Computed values

[DFT-HSE06] quartz (silicon dioxide) [P3221], Sb substitutional on Si, overall spin moment 0 μB when the defect charge is +1, 1 μB when it is 0: ΔQ (+1/0) = 5.75 amu^½ Å, largest shift in atomic position between the relaxed +1 and 0 charge states = 0.71 Å